cubic Ni₇Sc (Fm-3m) by r2SCAN meta-GGA => imaginary part of the interband dielectric function at 0.5 eV 89, imaginary part of the interband dielectric function at 0.75 eV 54, imaginary part of the interband dielectric function at 1 eV 52, imaginary part of the interband dielectric function at 1.25 eV 33, imaginary part of the interband dielectric function at 1.5 eV 27, imaginary part of the interband dielectric function at 2 eV 20
tetragonal Sn₄AgNi₃Y₂ (P-4m2) by r2SCAN meta-GGA => imaginary part of the interband dielectric function at 3 eV 12, imaginary part of the interband dielectric function at 5 eV 8.6
CrB-type scandium monosilicide by r2SCAN meta-GGA => imaginary part of the interband dielectric function at 0.5 eV 9.1, imaginary part of the interband dielectric function at 0.75 eV 29, imaginary part of the interband dielectric function at 1 eV 24, imaginary part of the interband dielectric function at 1.25 eV 16, imaginary part of the interband dielectric function at 1.5 eV 12, imaginary part of the interband dielectric function at 2 eV 13
orthorhombic MoSi₂ (molybdenum disilicide) (Pnma) by r2SCAN meta-GGA => imaginary part of the interband dielectric function at 3 eV 19, imaginary part of the interband dielectric function at 5 eV 21